Computed values

Q: What does ωB97X-D3(BJ) give for the transition state of the gas-phase oxidative addition WCp2 + HF → WHCp2F (triplet path)?
A: The breaking fluorine–hydrogen bond distance is 1.49 Å, the breaking-bond F-H MBO is 0.21, the forming W–F bond length is 2.65 Å, the Mayer's bond order for the nascent tungsten-fluorine bond is 0.31, the forming W–H bond length is 1.73 Å and the Mayer's bond order for the nascent tungsten-hydrogen bond is 0.64.